Compound; Symmetry; Case; Functional; Remark; Result
IrO2; No. 136; Li(i) center; optB86b-vdW on r2SCAN geometries; not checked against measurements; solution energy (against bulk Li) -1.29 eV
(0001)-oriented β-Si3N4 covered by NH2 and NH species at respective areal densities of 6.0 and 6.0 per nm²; -; etch step (*N)2(*NH)SiCl + H2O(g) → (*N)2(*NH)Si(OH) + HCl(g) (H2O replacing Cl), 1.50 nm² surface cell; HSE06-D3(BJ)//r2SCAN+rVV10 with a CCSD(T) cluster correction; not checked against measurements; "adsorption energy before reaction (negative if bound) -0.39 eV; reaction energy (from the separated reactants to the separated products) 0.04 eV; reaction energy (from the separated reactants to the adsorbed products, before desorption) -0.09 eV"
rutile GeO2; -; Rh(Ge) center, charge +1, spin 1, about D2h symmetry, nucleus: Rh with 6 O at 1.91 to 1.92 Å, part of the defect and with the most spin; DD-PBE0 on HSE06 geometries; "transition-metal guests' couplings missed their lab check; the orbital term is left out, and may be large"; "isotropic ¹⁰³Rh hyperfine coupling a 38.6 MHz; axial ¹⁰³Rh hyperfine coupling b (A∥ = a + 2b) -10.5 MHz"
a-InGaO (In:Ga = 1:5); -; "Ga atom (neighbours O at 1.85, 1.87, 1.91, 1.97 and 2.09 Å; nearest metal Ga at 2.87 Å), defect-free, melt-quenched sample 3"; HSE06 ΔSCF on r2SCAN geometries; "not checked against measurements; a learned potential made the glass"; core-level Ga 2p binding-energy shift (relative to its element's mean in the defect-free film) -0.10 eV
monoclinic HfO2; P21/c; Ba on Hf's site next to interstitial F, charge 0, spin 1/2, about C1 symmetry, nucleus: F with 3 Hf at 2.17 to 2.66 Å, 2 O at 2.27 to 2.37 Å and 1 Ba at 2.40 Å, part of the defect, 3.02 Å from the atom with the most spin; DD-PBE0 on HSE06 geometries; a lower, rearranged state exists; "isotropic ¹⁹F hyperfine coupling a -2.41 MHz; axial ¹⁹F hyperfine coupling b (A∥ = a + 2b) 2.08 MHz; net spin on the atom (in its Voronoi cell) 0.001 electrons"
wz-CdS (P6_3mc) with I substituting on 6.25% of the S sites, 1.2×10²¹ cm⁻³; -; ordered neutral dopants, r2SCAN+rVV10 lattice parameters of the pristine host, spin-orbit coupling neglected; r2SCAN; not checked against measurements; calculated band gap of the undoped host 1.659 eV
hexagonal La2O3; -; H(i)–Hf(La) complex, charge state +2, C1 symmetry; RPBE at r2SCAN's lattice; -; "bond length H-O (at the defect) 0.996 Å; distance H···O (to the nearest acceptor that the defect's H faces) 1.676 Å"
zinc blende AlN with Be on 4.17% of the cation sites and Zr on 4.17% of the cation sites; -; stress-free, one quasi-random Al44Be2Zr2N48 cell; HSE06 on r2SCAN+rVV10 geometries; this method missed its lab check; calculated band gap (counting any defect levels) 3.8 eV
antipolar orthorhombic (Pbca) HfO2 doped with 6.25 cat.% Gd, charge-compensated by oxygen vacancies on 1.56% of the O sites; -; lattice-matched to the polar phase's (001) plane under -1% biaxial strain, own minimum-energy orientation, cation disorder from a single Hf30Gd2O63 SQS; HSE06 on r2SCAN+rVV10 geometries; not checked against measurements; energy relative to the polar Pca21 film -15.8 meV per formula unit
AlN; -; Ti(Al)–O(N) complex, charge +1, spin 1/2, about Cs symmetry, nucleus: Al with 4 N at 1.89 to 1.90 Å, 3.18 Å from the atom with the most spin, mean of 2 alike; r2SCAN on HSE06 geometries; the isotropic part lacks core polarization; "isotropic ²⁷Al hyperfine coupling a 4.51 MHz; axial ²⁷Al hyperfine coupling b (A∥ = a + 2b) 0.70 MHz"
non-crystalline Ga2O3; -; "Ga atom (bonded to 5 O; 2.24 Å from the defect) at an O vacancy (charge +2; the missing O was bonded to 3 Ga; nearest metals Ga at 1.6 Å, Ga at 2.1 Å, Ga at 2.2 Å, Ga at 3.1 Å and Ga at 3.3 Å)"; r2SCAN; "not checked against measurements; a learned potential made the glass; includes a lasting rearrangement of the glass; without the cell's charged background, about 0.2 eV higher per unit of positive charge; with the core hole its sign may differ"; "initial-state Ga 1s binding-energy shift (relative to its element's mean in the defect-free film) 0.34 eV; initial-state Ga 1s binding-energy shift (relative to the same atom without the defect) 0.04 eV"
isolated H adatom on Ir(110); -; -; transition-state theory on r2SCAN+rVV10 with PBEsol's prefactor; "this method missed its lab check on barriers; the program warned about an electronic state; the slab's magnetism may be an artefact"; "rate per path of hopping in the second easiest direction (25 °C) 1.3e+07 s⁻¹; rate per path of hopping in the second easiest direction (100 °C) 2.1e+08 s⁻¹; rate per path of hopping in the second easiest direction (250 °C) 5.7e+09 s⁻¹; rate per path of hopping in the second easiest direction (400 °C) 3.7e+10 s⁻¹"
tetragonal PbTiO3; P4mm; Mn on Pb's site, in the growth that favours it most, with chemical potentials relative to the elements of -1.98 eV for Mn and -0.41 eV for Pb; r2SCAN with HSE06 band edges; not checked against measurements; "formation energy with Fermi level at valence band top (charge +1) -0.82 eV; formation energy with Fermi level in mid gap 0.71 eV"
S substituting for Si at the coincidence interface of tetragonal MoSi2(110) with N-terminated TiN(111); -; one solute atom per 0.71 nm², matched at 4:9 surface cells, rotated by 0.1°, TiN strained by 0.9% and 0.6%; r2SCAN; "not checked against measurements; an idealized interface, with no sites tried inside the TiN; the fracture surfaces are metastable"; free-surface segregation energy from a substitutional site in bulk MoSi2 (negative if bound) (solute on the MoSi2 fracture surface) -3.90 eV
AbC BaC-stacked ZrSSe on HfSe2, with ZrSSe ordered Se-Zr-S from the bottom; -; stacking listed bottom to top, anions in uppercase, layers strained to a common in-plane lattice constant; HSE06 on r2SCAN+rVV10 geometries; not checked against measurements; "valence band maximum relative to the vacuum above (at Γ) -6.084 eV; share of the valence band maximum on layer 1 from the bottom 99 %; share of the valence band maximum on layer 2 from the bottom 1 %; conduction band minimum relative to the vacuum above (at M) -4.952 eV; share of the conduction band minimum on layer 1 from the bottom 1 %; share of the conduction band minimum on layer 2 from the bottom 99 %"
Ni3Si; No. 221; P(i) center, competing low-energy geometry with off-lattice host Ni, P coordination: 8 Ni + 2 Si, d(P–nearest ideal Ni site) = 1.01 Å; PBEsol on rescaled r2SCAN geometries; "not checked against measurements; the small cell strains the interstitial, raising its energy"; "relative energy (above r2SCAN's most stable site, which has P next to 6 Ni and 2 Si; without zero-point energy) 0.04 eV"
hydroxylated α-Al2O3(0001) with a bridging OH density of 15.3 nm⁻²; -; "band of the wag of SiH2 bonded to Cl and O (mixed with the scissor of SiH2 bonded to Cl and O; one mode per cell) at the reacting site after the step O-H* + SiH2Cl2 → O-SiH2Cl* + HCl, cell area 1.4 nm²"; PBEsol; "not checked against measurements; the product may have lower forms"; infrared intensity (per cell, field normal to the surface) 2.8 km/mol
AlI3* dissociation to AlI2* + I* on the Al/Co termination of CoAl(110), I-precovered at 3.3 nm⁻²; -; surface cell area 0.91 nm²; harmonic transition-state theory on rev-vdW-DF2; "this method missed its lab check on clean surfaces' barriers; may be too fast, as any rise to the separated fragments isn't counted"; "log10 of the forward rate constant in s⁻¹ (200 °C) 10.5; log10 of the forward rate constant in s⁻¹ (300 °C) 10.9; log10 of the forward rate constant in s⁻¹ (400 °C) 11.1; log10 of the reaction probability per collision from the gas (300 °C, if the layer doesn't block it) 0.0"
N replacing O near the interface of SiO2 on the polar Al0.25Ga0.75N surfaces; -; interface 1, a-SiO2 on the metal face of Al0.25Ga0.75N(0001), 2.2 Å into the SiO2, site coordinated by 2 Si; HSE06; "one site in one model; this method missed its lab check"; isotropic Ga-69 hyperfine coupling of the atom with the most spin (charge state -2) 4083.1 MHz
one excess Mn atom in methyl-terminated silicate glass (SiCOH) having 2 methyl groups per 3 Si atoms; -; +1 charge state, Fermi level at the middle of the gap, averaged over supercells using the most stable site in each; HSE06 on r2SCAN geometries; "not checked against measurements; the glass is a bond-switching model"; solution energy (against a free Mn atom) -0.65 eV
bare W(110); -; reaction GaMe3 → GaMe2* + Me* (dissociative adsorption), 1.13 nm² cell; r2SCAN+rVV10; -; "zero-point correction to the adsorption energy before reaction -0.01 eV; zero-point correction to the reaction energy (from the separated reactants to the product) -0.04 eV"
bare (001) surface of C54-TiSi2; -; Mo atom (bonded to O and 4 Cl, and to 2 Si and Ti of the surface) of intact adsorbed MoOCl4, coverage 0.64 × 10¹⁴ cm⁻²; RPBE ΔSCF on r2SCAN+rVV10 geometries; "not checked against measurements; the thin slab distorts; the surface is metastable, as it has a lower form; partly dissociated, with a bond stretched by over 18%; at best metastable, as a reacted form is lower; about the mean of a spin-split line; less sure for a transition metal in a compound"; core-level Mo 3d5/2 binding-energy shift (relative to Mo bonded to O and 4 Cl in gaseous MoOCl4, after adding the adsorbate-free surface's work function) -7.50 eV
the fifth transition state in the aqueous cleavage of the Si-O bond of SiF3-OHf(OH)3 (a cluster model of a silicate of Hf) by water; -; "3 further explicit waters, in pure water, associative path; at this point: Si-O breaks"; B3LYP-D4/C-PCM; -; "Si-O distance (bond to the leaving group) 2.859 Å; magnitude of the imaginary frequency 37 cm-1"
Si2N2O; No. 36; Cu(Si) center, M_tot = 4 μ_B at q = +1, M_tot = 3 μ_B at q = 0; HISS; such barriers missed their lab check, and real ones can be far lower; Marcus capture barrier (hole capture at charge 0) 0.00 eV
amorphous multicomponent oxide with In, Ga and Zn cations in a mole ratio of 1:4:1; -; "Zn atom (bonded to 4 O; 3.23 Å from the defect) at an O vacancy holding one H (charge -1; as H on metal; the missing O was bonded to 2 Ga and 1 Zn; nearest metals Ga at 1.5 Å, Ga at 1.5 Å, Zn at 2.1 Å, Zn at 3.5 Å and Zn at 3.6 Å)"; r2SCAN; "such values missed their lab check; a learned potential made the glass; metals trap two of the electrons, and in HSE06 such forms are almost never as stable as charge +1"; "quadrupole coupling C_Q of ⁶⁷Zn 15.8 MHz; field-gradient asymmetry η 0.54"
AuAl2; No. 225; gallium impurity atoms dissolved, rich limits from the elemental reference phases or the onset of spontaneous vacancy formation, neglecting secondary compound phases; optB86b-vdW on r2SCAN geometries; the same calculation in r2SCAN missed its lab check; "equilibrium activation energy of diffusion by Al vacancies, from its most stable site (Au-rich) 1.91 eV; equilibrium activation energy of diffusion by Al vacancies, from its most stable site (Al-rich) 2.88 eV"
amorphous In-Ga-Zn oxide (In:Ga:Zn = 10:1:1); -; "O atom (of a hydroxyl; neighbours Zn at 2.00 Å (which has 5 O), In at 2.24 Å (6 O), In at 2.32 Å (6 O); H at 0.990 Å; 0.99 Å from the defect) at interstitial H (charge +1; as a hydroxyl; nearest metals Zn at 2.5 Å, In at 2.8 Å, In at 2.9 Å, In at 3.0 Å and In at 3.0 Å)"; LAK with a full core hole on r2SCAN geometries; "such values missed their lab check; a learned potential made the glass; the structure isn't a minimum in HSE06; includes a lasting rearrangement of the glass"; "shift of the onset of the O K-edge absorption (relative to the same atom without the defect) 2.22 eV; shift of the centroid of the O K-edge absorption (relative to the same atom without the defect) 1.12 eV"
ordered In0.75Al0.25As; No. 215; Au(Al) center, ordered alloy; r2SCAN+rVV10; -; "Bader charge of the Au atom (defect charge -1) -0.23 e; Bader charge of the Au atom (defect charge -2) -0.28 e"
SiH4 adsorbed on Si-terminated tetragonal MoSi2(112) precovered with 3.6 (Cp) per nm²; -; 1.65 nm² cell; r2SCAN+rVV10//rev-vdW-DF2; "the same calculation in rev-vdW-DF2 missed its lab check on clean surfaces; the search may have missed a lower arrangement of the layer; the clean surface's cell may differ in width"; change in adsorption energy from the clean surface (positive if weaker) 0.00 eV
the reaction Mo(CH2CHCH2)Cp(CO)2* → Mo(CH2CHCH2)(CO)2* + (Cp)* on Mo(321) precovered with 1.8 CH2CHCH2 per nm²; -; 1.67 nm² cell; harmonic transition-state theory on rev-vdW-DF2; "this method missed its lab check on clean surfaces' barriers; the layer rearranges into a higher form than its reference, and a lower one may exist; the search may have missed a lower arrangement of the layer; may be too fast, as any rise to the separated fragments isn't counted"; log10 of the reaction probability per collision from the gas (300 °C, if the layer doesn't block it) 0.0
gas-phase protolysis Co(EtCp)2 + HI → Co(EtCp)I + EtCpH; -; EtCpH: 1-ethylcyclopentadiene; PBE0-D3(BJ)//ωB97X-D3(BJ); the same calculation in ωB97M-V missed its lab check on activation energies; transition-state enthalpy at 298 K (relative to the separated reactants, doublet path, step 1 of 2) 22.7 kJ/mol
one Ta atom on substrate-free monolayer 1H-MoTe2 with an isolated O_Te point defect in the top Te sublayer; -; -; r2SCAN+rVV10; "not checked against measurements; the top is a crossing of two electronic states; the path crosses beside the opening; a trap on the path costs more to leave; from below, a trap on the path costs more to leave"; "barrier to pass through the sheet from where it lands (from above) 4.37 eV; barrier to pass through the sheet from where it lands (from below) 0.29 eV"